Calculated properties

r²SCAN predicts that YSeO3F (space group P21/m) (-1.5% uniaxial strain along [100]) has a calculated smallest direct gap of 4.593 eV.
DD-r²SCANH+SOC predicts that ordered Al0.5Ga0.5PO4 (space group Cm) has a calculated smallest direct gap of 8.550 eV.
vdW-DF-C09 predicts that CdPb2Se3 (space group P-3m1) has a calculated smallest direct gap of 0.598 eV.
PBEsol+D3(BJ) gives ordered Cd0.5Zn0.5SiSb0.5P1.5 (space group P1) (P = 4 GPa) a calculated smallest direct gap of 0.856 eV.
HSE06 gives SrOF (space group C2/m) a calculated smallest direct gap of 5.796 eV.
optB88-vdW predicts that stannic selenide (SnSe2) (space group R-3m) (remark: doubtful: the gap is so narrow that the bands may be crossed or inverted) has a calculated smallest direct gap of 0.293 eV. In the lab, SnSe2 (CdI2 type (C6), P-3m1) shows a smallest direct gap of 1.62 eV (direct transition, optical absorption).
r²SCAN predicts that ZnSiN2 (space group I-42d) has a calculated smallest direct gap of 3.957 eV.
r²SCAN0 gives ordered Ag2ZnSiSe1.5S2.5 (space group P1) (ε_[100] = +4.5%, uniaxial) a calculated smallest direct gap of 3.430 eV.
r²SCAN+D3(BJ) gives KAg2InCl6 (space group R-3) a calculated smallest direct gap of 2.933 eV.
revPBE0 gives GeSi3 (space group P-4m2) (at 1 GPa) a calculated smallest direct gap of 1.914 eV.
HSE06 predicts that Cu2TiBr6 (space group R-3) has a calculated smallest direct gap of 1.668 eV.
r²SCAN+D3(BJ) predicts that ordered Ga0.5Al0.5P0.5Sb0.5 (space group P-4m2) has a calculated smallest direct gap of 0.744 eV.